Co(0001) + 1.6 H/nm² (adsorbed on the bare surface), cell area 0.63 nm² by r²SCAN+rVV10 (remark: from a provisional projection) -> mean ICOHP of the intact Co–Co back bonds before modification, for surface Co bonded to 1 H of the added atoms -1.26 eV, back-bond strength as mean ICOHP after modification, intact Co–Co bonds of surface Co bonded to 1 added H -1.17 eV